ωB97M-V//r2SCAN+rVV10 predicts that octafluorocyclobutane adsorbed on fluorinated monoclinic ZrO2(-111), with 18.0 F per nm² (non-dissociative adsorption, θ = 0.75 nm⁻²) (remark: not checked against measurements; the surface is metastable, as it has a lower form) has an adsorption energy (negative if bound) of -0.50 eV. RPBE-D3//r2SCAN+rVV10 gives CHF3 on an initially clean (110) surface of In0.5Ga0.5As (non-dissociative adsorption, θ = 0.69 nm⁻²) (remark: the same calculation in r2SCAN+rVV10 missed its lab check; the alloy is an ordered stand-in) an adsorption energy (negative if bound) of -0.16 eV. rev-vdW-DF2 predicts that Si2H6 adsorbed on Mo(110) precovered with 7.1 F per nm² (1.12 nm² cell) (remark: this method missed its lab check on clean surfaces; the layer rearranges into a higher form than its reference, and a lower one may exist; an adsorbate has partly split; an adsorbed state may be short-lived; it may split as it lands) has an adsorption energy (negative if bound) of -3.55 eV. rev-vdW-DF2 predicts that CoCp2 adsorbed on bare θ-TaN(0001), ending in Ta (coverage 1.12 per nm², intact) (remark: the same calculation in r2SCAN+rVV10 missed its lab check; partly dissociated, with a bond stretched by over 18%; the surface is metastable, as it has a lower form) has an adsorption energy (negative if bound) of -6.70 eV. r2SCAN+rVV10 predicts that (2,4-dimethylpentadienyl)(ethylcyclopentadienyl)ruthenium adsorbed on bare β-Mo2N(001) (coverage 0.69 per nm², intact) (remark: this method missed its lab check; partly dissociated, with a bond stretched by over 18%; the surface is metastable, as it has a lower form) has an adsorption energy (negative if bound) of -3.81 eV. RPBE//rev-vdW-DF2 predicts that Ru(chd)(CO)3 adsorbed on Ru(10-15) precovered with 1.2 chd per nm² (1.69 nm² cell, chd: 1,3-cyclohexadiene) (remark: the same calculation in rev-vdW-DF2 missed its lab check on clean surfaces; an adsorbed state may be short-lived) has an adsorption energy (negative if bound) of -0.91 eV. RPBE//rev-vdW-DF2 predicts that the NH3 adsorbate on the CoAl(110) slab with mixed Al–Co termination and a pre-existing adlayer of 6.6 AlCl units per nm² (0.91 nm² of surface per periodic cell) (remark: the same calculation in rev-vdW-DF2 missed its lab check on clean surfaces) has an adsorption energy (negative if bound) of -0.25 eV and a change in adsorption energy from the clean surface (positive if weaker) of 0.24 eV. rev-vdW-DF2 predicts that the Al(CH3)2Cl adsorbate on the NiAl(110) slab with mixed Al–Ni termination and a pre-existing adlayer of 3.2 PF3 units per nm² (0.94 nm² of surface per periodic cell) (remark: this method missed its lab check on clean surfaces; it may split as it lands) has an adsorption energy (negative if bound) of -0.81 eV and a change in adsorption energy from the clean surface (positive if weaker) of 0.35 eV.